With r²SCAN, we obtain for Ru7Cu intermetallic (space group P-3m1) a computed E_g of 0.00 eV.